Calculated properties

[r²SCAN] Cs2Mg2W3O12 [P213]: mean electron mass = 3.30 electron masses
[r2SCAN+rVV10] NaBa2CeSe4 [P2/m, monoclinic]: mean electron mass = 0.59 electron masses
[r²SCAN] Na8CmO6 [P-1, triclinic]: mean electron mass = 5.10 electron masses
[r²SCAN] K2V8O21 [C2/m, monoclinic]: mean electron mass = 1.70 electron masses
[r2SCAN+rVV10] C9H12N4O3 [P-1]: mean electron mass = 14.00 electron masses
[r²SCAN] NaHoS2 [R-3m, rhombohedral]: mean electron mass = 0.54 electron masses
[r2SCAN+rVV10] Cr(N2H5)2(SO4)2 [P-1, triclinic]: mean electron mass = 7.60 electron masses
[r²SCAN] RbGaSi3O8 [P-1, triclinic]: mean electron mass = 0.50 electron masses
[r²SCAN] Ag2Zr(BO3)2 [C2/m, monoclinic]: mean electron mass = 0.45 electron masses
[r²SCAN] K2GeTe3O12 [R-3m, rhombohedral]: mean electron mass = 0.31 electron masses
[r²SCAN] Ba3WO6 [P1]: mean electron mass = 2.60 electron masses
[r²SCAN] Cs2Te2O5 [Pbca, orthorhombic]: mean electron mass = 0.67 electron masses
[r2SCAN+rVV10] RbLaVS4 [P-1, triclinic]: mean electron mass = 4.40 electron masses
[r²SCAN] CuMg2Ta2O8 [C2/c]: mean electron mass = 4.50 electron masses
[r²SCAN] RhPuF6 [R-3]: mean electron mass = 2.90 electron masses
[r2SCAN+rVV10] Cs2Na2ZrTe4 [C222, orthorhombic]: mean electron mass = 2.40 electron masses